At the PBEsol+D3(BJ) level, a neutral O interstitial in SnGeO4 (space group Cmmm) (24-atom supercell, elemental reference states) (remark: doubtful: it includes the strain energy of another functional's geometry) shows an E_form of 1.51 eV.